{"formula": "3C-SiC", "case": "sulfur substitutional on carbon, charge state +1, 1 unpaired electron, free-carrier scattering neglected, defect concentration 1 × 10²⁰ cm⁻³", "xc": "r2SCAN + T-matrix and Boltzmann transport", "remark": "this method missed its lab check on dopants that give free carriers; leaves out scattering by the defect's spin or reorientation; sensitive to a small gap between the defect's levels", "average phonon-defect scattering rate at 2 THz due to the mass difference only [ns⁻¹]": 0.035, "average phonon-defect scattering rate at 3 THz due to the mass difference only [ns⁻¹]": 0.19, "average phonon-defect scattering rate at 4 THz due to the mass difference only [ns⁻¹]": 0.71, "average phonon-defect scattering rate at 6 THz due to the mass difference only [ns⁻¹]": 5.7, "average phonon-defect scattering rate at 8 THz due to the mass difference only [ns⁻¹]": 30, "average phonon-defect scattering rate at 12 THz due to the mass difference only [ns⁻¹]": 17}